## Zr3Si2GeN8 [Cm], at 10 GPa
DFT-r2SCAN results
electron effective mass: 0.30 electron masses

## triclinic C8H8OSe2 [P-1], at 2 GPa
rVV10 results
remark: doubtful: the cell isn't fully relaxed
electron effective mass: 2.88 electron masses